- W3Zn2CdGe6 [Fmmm]: HSE volume 16.0 Å³/atom
- InGaAlN3 [Cm]: PET-OMAD-S+D3(BJ) (machine-learned potential) volume 12.1 Å³/atom